Calculated properties

CoAl₂Ru₂ (R3m), in the Ru₂Rh₂Co lattice by GGA-PBEsol → magnetic moment per atom 0.14 μB per atom
WMn₃O₆ (R-3), -1.5% [11-20] uniaxial strain, lateral dimensions fixed by TASK (remark: not the ground state) → magnetic moment per atom 1.50 μB per atom
Fe₇Co (Fm-3m) by MS1 (remark: doubtful: the cells may be in different spin or electronic states, so their differences needn't come from the stated change) → magnetic moment per atom 0.21 μB per atom
L12 Pd₃V, biaxially strained by -0.5% in the (001) plane by GGA-PBEsol → magnetic moment per atom 0.31 μB per atom
Heusler AlCo₂Nb, pressurized to 8 GPa by HSEsol → magnetic moment per atom 0.50 μB per atom [expt.: AlCo2Nb (Fm-3m) at ambient pressure: saturation moment per atom 0.338 μB (at 4.2 or 5 K)]
GaFeU (P-62m), uniaxial [0001] strain of +2.4% by GGA-PBEsol → magnetic moment per atom 0.22 μB per atom
Al₂CoSO₈ (Cmmm), +1.6% equibiaxial strain in (001), other strain components zero by r2SCAN-L → magnetic moment per atom 0.08 μB per atom
AuCuNi₆ (P2/m) by PBEsol+SOC → magnetic moment per atom 0.39 μB per atom
AlFeRu₂ (Fm-3m) by TM (remark: not the ground state) → magnetic moment per atom 0.77 μB per atom
B2 CoFe (Pm-3m), -0.8% uniaxial strain along [001] by HSE12s → magnetic moment per atom 2.50 μB per atom [expt.: unstrained CoFe (ordered CsCl type, Pm-3m): saturation moment per atom 2.5 μB (298 K, atomically ordered, approximate value)]
Pb₂Ni₂Np (I4/mmm) by GGA-PBEsol → magnetic moment per atom 0.00 μB per atom
PdMnFe₂ (Fm-3m) by MS-PBEl → magnetic moment per atom 2.42 μB per atom
ZnCoTiSc (P4mm) by GGA-PBEsol → magnetic moment per atom 0.05 μB per atom
Fe₅Pt (C2/m), FM spin arrangement by EV93 → magnetic moment per atom 2.31 μB per atom
Y₂HoO₄I (P4/mmm), in the HoBi₂O₄I lattice by mBEEF → magnetic moment per atom 0.50 μB per atom
CrFCl₂ (Immm), biaxially strained by +2% in the (001) plane by DD-r2SCANH → magnetic moment per atom 0.75 μB per atom